Simulation summary

With RPBE//r2SCAN+rVV10, we obtain for the reaction 1/2 H2(g) → H(surface) on H-covered NiAl(110) at a coverage of 17.3 H atoms/nm², starting from the clean surface (0.92 nm^2 surface supercell) (remark: r2SCAN+rVV10 missed its lab check) a mean differential reaction energy over the range from zero to this coverage of 0.01 eV and an average reaction energy from 13.0 per nm² to this coverage of 0.14 eV.